Simulation summary

crystal & space group & functional & result \\
\hline
YNi2B2C & I4/mmm & MN12-L & N(E) within ~0.4 eV of EF 0.420 states/eV per atom \\
LiTaO2 & P63/mmc & TASK & harmonic average of the effective mass of holes over crystal directions 0.660 m_0 \\